[r²SCAN+rVV10] Ta2NiIrPt2Zn2 (space group C222, No. 21): cell volume per atom = 14.5 Å3/atom
[DFT-PBEsol] Y2ZrAl6 (space group P6/mmm, No. 191): cell volume per atom = 19.4 Å3/atom
[DFT-HSE06] BaCa2FeO5 (space group Immm): cell volume per atom = 13.4 Å3/atom
[DFT-HSE06] CuHg2GaTe3S (space group P1, No. 1): cell volume per atom = 28.7 Å3/atom